[RPBE ΔSCF on r2SCAN+rVV10 geometries] clean Rh(111) surface, surface Rh atom (bonded to 9 Rh, and to O of the adsorbate; 0.1 Å above the adsorbate-free surface's top heavy atom) beside the adsorbed product of the step W(CO)5* → W(CO)4* + CO* (earlier: W(CO)6 dissociates at its bond to CO), surface coverage 1.01 nm⁻² (remark: its lab check passed, but had no case like this; the product may have lower forms): Rh 3d5/2 core-level binding energy (CLBE, Fermi-level reference, aligned to one measured peak) = 306.80 eV, ΔBE(Rh 3d5/2) vs. the substrate peak = -0.42 eV